Relaxed structures from a DFT study of these cases:
- the reaction Si* + F* + Htfac(g) → Si(tfac)* + HF(g) (tfac = trifluoroacetylacetonate) at a top Si atom (originally bonded to 3 N and 1 F) on β-Si3N4(0001) with 6.0 F and 6.0 NH per nm²
- a top Si atom (originally bonded to 3 N and 1 F) carrying 1 tfac (the surface has 1 F fewer; tfac = trifluoroacetylacetonate) on β-Si3N4(0001) with 6.0 F and 6.0 NH per nm²

They can include metastable forms and reference structures, such as a clean host or a free molecule. Learned potentials proposed many of the starting structures, and made any amorphous part.

A slab (C5F11H31N60O2Si45), relaxed in r2SCAN+rVV10 with the first 60 atoms held:
154
Lattice="13.1581 0 0 -6.5791 11.3953 0 0 0 27.5" pbc="T T F"
H 10.907 0.976 6
H 6.859 1.361 6
H 1.971 1.461 6
H 4.328 4.775 6
H 0.28 5.159 6
H 8.55 5.26 6
H -2.251 8.573 6
H 6.859 8.958 6
H 1.971 9.058 6
H 4.546 1.866 6.36
H -0.657 2.727 6.36
H 9.269 3.005 6.359
H -2.033 5.664 6.36
H 5.922 6.525 6.36
H 2.689 6.803 6.359
H 4.546 9.463 6.36
H -0.657 10.323 6.36
H -3.89 10.602 6.359
N 8.772 0 7.197
Si 10.487 0.212 7.197
Si 7.731 1.379 7.197
Si 1.52 2.207 7.197
N -0.203 2.392 7.197
N 4.609 2.426 7.197
N 8.752 2.779 7.197
N 2.193 3.798 7.197
Si 3.908 4.011 7.197
Si 1.152 5.177 7.197
Si 8.099 6.006 7.197
N -1.97 6.225 7.197
N 6.376 6.191 7.197
N 2.173 6.577 7.197
N -4.386 7.597 7.197
Si -2.672 7.809 7.197
Si 7.731 8.975 7.197
Si 1.52 9.804 7.197
N -0.203 9.989 7.197
N 4.609 10.023 7.197
N -4.406 10.375 7.197
N 4.386 0 8.649
N 10.985 1.02 8.649
N 1.97 1.372 8.649
N 6.783 1.406 8.649
Si 5.059 1.591 8.649
Si -1.152 2.42 8.649
Si 9.251 3.586 8.649
N -2.193 3.799 8.649
N 4.406 4.818 8.649
N 0.203 5.205 8.649
N 8.549 5.171 8.649
Si -1.52 5.389 8.649
Si 5.427 6.218 8.649
Si 2.672 7.384 8.649
N 4.386 7.597 8.649
N -2.173 8.617 8.649
N 1.97 8.969 8.649
N 6.782 9.003 8.649
Si 5.059 9.188 8.649
Si -1.152 10.017 8.649
Si -3.908 11.183 8.649
Si 10.487 0.199 10.091
Si 7.738 1.384 10.094
Si 1.51 2.207 10.096
N -0.218 2.385 10.102
N 4.622 2.418 10.099
N 8.757 2.792 10.102
N 2.194 3.796 10.111
Si 3.911 4 10.093
Si 1.162 5.184 10.091
Si 8.089 6.012 10.092
N -1.959 6.214 10.102
N 6.359 6.187 10.105
N 2.178 6.593 10.106
N -4.386 7.599 10.105
Si -2.668 7.801 10.095
Si 7.739 8.985 10.093
Si 1.506 9.807 10.095
N -0.219 9.982 10.102
N 4.621 10.011 10.105
N -4.407 10.394 10.099
N 2.192 11.394 10.105
N 10.951 1.023 11.537
N 6.794 1.38 11.54
N 4.372 4.824 11.54
N 0.216 5.17 11.535
N 8.572 5.196 11.534
N -2.199 8.617 11.543
N 1.982 8.998 11.545
N 6.797 8.978 11.542
N 4.385 0.002 11.634
N 1.977 1.39 11.552
Si 5.077 1.586 11.562
Si -1.169 2.403 11.56
Si 9.245 3.603 11.564
Si -1.502 5.383 11.562
Si 5.415 6.206 11.572
Si 2.663 7.409 11.572
Si 5.08 9.188 11.573
Si -1.162 10.006 11.573
Si -3.909 11.193 11.567
N -2.192 3.796 11.659
N 4.385 7.599 11.675
N -0.155 2.37 12.943
N 4.601 2.487 12.938
N 8.701 2.746 12.939
N 6.437 6.151 12.946
N -1.971 6.278 12.939
N 2.11 6.546 12.946
N 4.61 10.097 12.948
N -4.434 10.323 12.941
Si 10.458 0.229 12.983
Si 7.728 1.362 12.988
Si 1.53 2.223 12.985
Si 3.89 4.018 12.982
Si 1.151 5.157 12.975
Si 8.124 6.015 12.98
Si -2.685 7.812 12.986
Si 7.743 8.949 12.982
Si 1.524 9.823 12.991
N -0.157 9.978 12.956
N 8.767 0.005 13.14
N 2.19 3.8 13.15
N -4.382 7.59 13.134
H -3.853 10.54 13.748
H 4.535 1.895 13.759
H -0.628 2.687 13.78
H 9.103 3.061 13.812
H -1.954 5.754 13.804
H 5.974 6.399 13.811
H 2.544 6.837 13.813
H 4.614 9.563 13.808
H -0.635 10.314 13.792
F 10.934 1.064 14.26
O 2.079 1.358 14.302
F 6.798 1.387 14.278
F 4.342 4.862 14.259
F 0.194 5.13 14.258
F 8.62 5.191 14.254
F -2.217 8.598 14.284
F 6.779 8.931 14.255
F 2.041 8.998 14.255
O -2.207 11.334 14.728
C 2.079 1.563 15.609
H 0.901 3.332 15.729
C 4.186 0.299 15.884
H 0.004 1.823 15.924
C 0.939 2.333 16.173
C 3.077 1.048 16.389
F -0.368 10.552 16.396
C -1.312 11.322 16.928
H 1.016 2.428 17.253
F 5.852 1.034 17.418
H 3.031 1.233 17.453
F -1.858 10.66 17.967

A slab (C5F11H31N60O2Si45), relaxed in r2SCAN+rVV10 with the first 60 atoms held:
154
Lattice="13.1581 0 0 -6.5791 11.3953 0 0 0 27.5" pbc="T T F"
H 10.907 0.976 6
H 6.859 1.361 6
H 1.971 1.461 6
H 4.328 4.775 6
H 0.28 5.159 6
H 8.55 5.26 6
H -2.251 8.573 6
H 6.859 8.958 6
H 1.971 9.058 6
H 4.546 1.866 6.36
H -0.657 2.727 6.36
H 9.269 3.005 6.359
H -2.033 5.664 6.36
H 5.922 6.525 6.36
H 2.689 6.803 6.359
H 4.546 9.463 6.36
H -0.657 10.323 6.36
H -3.89 10.602 6.359
N 8.772 0 7.197
Si 10.487 0.212 7.197
Si 7.731 1.379 7.197
Si 1.52 2.207 7.197
N -0.203 2.392 7.197
N 4.609 2.426 7.197
N 8.752 2.779 7.197
N 2.193 3.798 7.197
Si 3.908 4.011 7.197
Si 1.152 5.177 7.197
Si 8.099 6.006 7.197
N -1.97 6.225 7.197
N 6.376 6.191 7.197
N 2.173 6.577 7.197
N -4.386 7.597 7.197
Si -2.672 7.809 7.197
Si 7.731 8.975 7.197
Si 1.52 9.804 7.197
N -0.203 9.989 7.197
N 4.609 10.023 7.197
N -4.406 10.375 7.197
N 4.386 0 8.649
N 10.985 1.02 8.649
N 1.97 1.372 8.649
N 6.783 1.406 8.649
Si 5.059 1.591 8.649
Si -1.152 2.42 8.649
Si 9.251 3.586 8.649
N -2.193 3.799 8.649
N 4.406 4.818 8.649
N 0.203 5.205 8.649
N 8.549 5.171 8.649
Si -1.52 5.389 8.649
Si 5.427 6.218 8.649
Si 2.672 7.384 8.649
N 4.386 7.597 8.649
N -2.173 8.617 8.649
N 1.97 8.969 8.649
N 6.782 9.003 8.649
Si 5.059 9.188 8.649
Si -1.152 10.017 8.649
Si -3.908 11.183 8.649
Si 10.486 0.199 10.089
Si 7.738 1.385 10.093
Si 1.51 2.206 10.101
N -0.217 2.384 10.102
N 4.622 2.419 10.099
N 8.755 2.793 10.101
N 2.194 3.794 10.112
Si 3.912 4 10.094
Si 1.163 5.183 10.092
Si 8.088 6.012 10.092
N -1.959 6.214 10.102
N 6.359 6.186 10.106
N 2.181 6.591 10.105
N -4.387 7.6 10.106
Si -2.669 7.8 10.094
Si 7.738 8.987 10.094
Si 1.506 9.806 10.093
N -0.219 9.982 10.1
N 4.62 10.011 10.106
N -4.409 10.396 10.101
N 2.191 11.393 10.104
N 10.947 1.025 11.532
N 6.793 1.384 11.54
N 4.373 4.82 11.544
N 0.219 5.17 11.537
N 8.573 5.198 11.534
N -2.2 8.618 11.541
N 1.979 8.993 11.544
N 6.798 8.983 11.545
N 4.385 0.002 11.63
N 1.974 1.392 11.564
Si 5.075 1.587 11.562
Si -1.169 2.402 11.56
Si 9.247 3.605 11.562
Si -1.499 5.382 11.563
Si 5.415 6.204 11.573
Si 2.666 7.406 11.571
Si 5.08 9.191 11.575
Si -1.164 10.006 11.567
Si -3.91 11.196 11.568
N -2.191 3.797 11.657
N 4.388 7.601 11.674
N -0.163 2.364 12.947
N 4.597 2.48 12.941
N 8.704 2.749 12.936
N 6.438 6.152 12.946
N -1.972 6.279 12.938
N 2.12 6.54 12.945
N -0.161 9.981 12.949
N 4.61 10.104 12.949
N -4.427 10.321 12.945
Si 10.452 0.233 12.978
Si 7.73 1.367 12.984
Si 1.52 2.223 13.001
Si 3.888 4.012 12.985
Si 1.151 5.156 12.982
Si 8.126 6.014 12.981
Si -2.685 7.812 12.984
Si 7.744 8.949 12.984
Si 1.519 9.823 12.984
N 8.762 0.003 13.132
N -4.381 7.59 13.137
N 2.188 3.795 13.157
H -3.822 10.513 13.739
H 4.516 1.875 13.754
H -0.637 2.663 13.789
H 9.131 3.044 13.805
H -1.93 5.761 13.806
H 5.973 6.393 13.813
H 2.554 6.831 13.812
H 4.63 9.578 13.814
H -0.641 10.37 13.763
F 10.899 1.089 14.246
O 2.058 1.348 14.321
F 6.817 1.393 14.286
F 4.347 4.853 14.262
F 0.187 5.161 14.251
F 8.617 5.191 14.256
F -2.219 8.601 14.285
F 6.782 8.935 14.258
F 2.026 9.003 14.257
O -2.131 11.38 14.7
C 2.041 1.283 15.634
F 0.39 2.966 15.799
C 4.226 0.109 15.902
F -0.235 0.907 16.055
C 0.761 1.771 16.295
C 3.008 0.736 16.403
H -0.518 10.557 16.442
C -1.387 10.991 16.928
H 2.846 0.746 17.471
H 5.502 0.407 17.591
F 0.882 1.904 17.619
H -1.875 10.238 17.553

A slab (C5F11H31N60O2Si45), relaxed in r2SCAN+rVV10 with the first 60 atoms held:
154
Lattice="13.1581 0 0 -6.5791 11.3953 0 0 0 27.5" pbc="T T F"
H 10.907 0.976 6
H 6.859 1.361 6
H 1.971 1.461 6
H 4.328 4.775 6
H 0.28 5.159 6
H 8.55 5.26 6
H -2.251 8.573 6
H 6.859 8.958 6
H 1.971 9.058 6
H 4.546 1.866 6.36
H -0.657 2.727 6.36
H 9.269 3.005 6.359
H -2.033 5.664 6.36
H 5.922 6.525 6.36
H 2.689 6.803 6.359
H 4.546 9.463 6.36
H -0.657 10.323 6.36
H -3.89 10.602 6.359
N 8.772 0 7.197
Si 10.487 0.212 7.197
Si 7.731 1.379 7.197
Si 1.52 2.207 7.197
N -0.203 2.392 7.197
N 4.609 2.426 7.197
N 8.752 2.779 7.197
N 2.193 3.798 7.197
Si 3.908 4.011 7.197
Si 1.152 5.177 7.197
Si 8.099 6.006 7.197
N -1.97 6.225 7.197
N 6.376 6.191 7.197
N 2.173 6.577 7.197
N -4.386 7.597 7.197
Si -2.672 7.809 7.197
Si 7.731 8.975 7.197
Si 1.52 9.804 7.197
N -0.203 9.989 7.197
N 4.609 10.023 7.197
N -4.406 10.375 7.197
N 4.386 0 8.649
N 10.985 1.02 8.649
N 1.97 1.372 8.649
N 6.783 1.406 8.649
Si 5.059 1.591 8.649
Si -1.152 2.42 8.649
Si 9.251 3.586 8.649
N -2.193 3.799 8.649
N 4.406 4.818 8.649
N 0.203 5.205 8.649
N 8.549 5.171 8.649
Si -1.52 5.389 8.649
Si 5.427 6.218 8.649
Si 2.672 7.384 8.649
N 4.386 7.597 8.649
N -2.173 8.617 8.649
N 1.97 8.969 8.649
N 6.782 9.003 8.649
Si 5.059 9.188 8.649
Si -1.152 10.017 8.649
Si -3.908 11.183 8.649
Si 10.487 0.202 10.091
Si 7.738 1.384 10.091
Si 1.511 2.206 10.102
N -0.217 2.384 10.102
N 4.619 2.417 10.106
N 8.752 2.794 10.101
N 2.192 3.795 10.109
Si 3.907 4.002 10.091
Si 1.16 5.182 10.092
Si 8.089 6.01 10.092
N -1.958 6.214 10.103
N 6.361 6.184 10.103
N 2.178 6.59 10.101
N -4.385 7.597 10.104
Si -2.668 7.798 10.093
Si 7.741 8.984 10.092
Si 1.509 9.807 10.091
N -0.218 9.983 10.104
N 4.621 10.013 10.103
N -4.404 10.395 10.105
N 2.192 11.394 10.101
N 10.944 1.027 11.532
N 6.795 1.37 11.537
N 4.356 4.839 11.532
N 0.215 5.173 11.539
N 8.569 5.194 11.536
N -2.204 8.619 11.539
N 1.993 8.993 11.534
N 6.796 8.97 11.535
N 2.003 1.401 11.562
Si 5.078 1.588 11.57
Si -1.168 2.405 11.566
Si 9.244 3.601 11.566
Si -1.503 5.383 11.568
Si 5.415 6.206 11.567
Si 2.673 7.402 11.562
Si 5.081 9.188 11.568
Si -1.161 10 11.571
Si -3.909 11.198 11.574
N 10.961 3.799 11.657
N 4.391 7.601 11.665
N -2.189 11.393 11.667
N -0.155 2.355 12.929
N 4.631 2.514 12.941
N 8.697 2.74 12.943
N 6.434 6.149 12.944
N -1.971 6.287 12.946
N 2.129 6.541 12.935
N -0.142 9.949 12.947
N 4.618 10.095 12.942
N -4.457 10.326 12.942
Si 10.468 0.227 12.979
Si 7.74 1.345 12.973
Si 1.519 2.225 13.001
Si 3.885 4.032 12.978
Si 1.153 5.161 12.98
Si 8.122 6.01 12.982
Si -2.693 7.817 12.982
Si 7.731 8.942 12.978
Si 1.545 9.81 12.98
N 2.191 3.799 13.149
N 8.772 7.589 13.135
N 2.196 11.387 13.13
H 4.931 2.113 13.82
H -0.599 2.497 13.835
H 9.174 2.996 13.799
H -1.96 5.752 13.806
H 5.969 6.398 13.807
H 2.552 6.842 13.804
H 4.662 9.58 13.812
H -0.607 10.214 13.808
H -3.954 10.562 13.788
F 6.781 1.326 14.25
F 10.918 1.062 14.253
F 4.351 4.856 14.263
F 0.22 5.203 14.27
F 8.615 5.191 14.257
F -2.234 8.656 14.258
F 6.771 8.92 14.253
F 2.043 8.989 14.254
O 1.989 1.374 14.366
F 4.072 0.092 15.134
C 2.391 1.718 15.58
O -0.378 2.815 15.674
C 3.712 1.068 15.988
F 4.712 1.973 16.003
C 0.512 3.197 16.413
C 1.822 2.535 16.484
H 1.04 5.139 17.116
F 3.652 0.532 17.212
H -0.693 4.745 17.256
H 2.393 2.693 17.391
C 0.317 4.354 17.352
H 0.506 4.046 18.384
